Computed values

## H interstitial in amorphous InGaZnO4 (cooling rate 270 K/ps), EF = E_CBM, μ = ½E(H2)
HSE06 (relaxed in HSE06) results
remark: a learned potential made the glass; the activation energy is too high, to judge by measurements
σ over samples of min E_f + Em (long-range), charge +1: 0.16 eV